Simulation summary

Compound	Symmetry	Case	Method	Remark	Result
Zn5SeS4	I-4m2	Pr on Zn's site, site 4e at 0 0 0.4	HSE06	4f levels left out	transition level above valence band (+1/0) 3.01 eV; transition level below conduction band (+1/0) 0.03 eV
HP2-SiS2	-	F_S, site 4e at 0.41 0.14 0.58	DD-RSH-CAM	-	transition level above valence band (+1/0) 2.33 eV; transition level below conduction band (+1/0) 2.36 eV; transition level above valence band (0/-1) 3.39 eV; transition level below conduction band (0/-1) 1.30 eV